Computed values

[HSE06-D3(BJ)//r2SCAN+rVV10] alpha-cristobalite SiO2 (101) surface, single silanol coverage 4.9 /nm², reaction O-H* + HfCl4 → O-HfCl3* + HCl (first ligand exchange), 1.63 nm² cell (remark: not checked against measurements): adsorption energy before reaction (negative if bound) = -1.22 eV, reaction energy from separated reactants to separated products = -0.73 eV